DFT results

## Y2PtAl3 (P63/mmc)
r2SCAN meta-GGA results
interband contribution to ε2 at 3 eV: 13
interband contribution to ε2 at 5 eV: 9.1

## ZnIn3 (Pnma)
r2SCAN meta-GGA results
interband contribution to ε2 at 0.5 eV: 194
interband contribution to ε2 at 0.75 eV: 112
interband contribution to ε2 at 1 eV: 70
interband contribution to ε2 at 1.25 eV: 58
interband contribution to ε2 at 1.5 eV: 38
interband contribution to ε2 at 2 eV: 17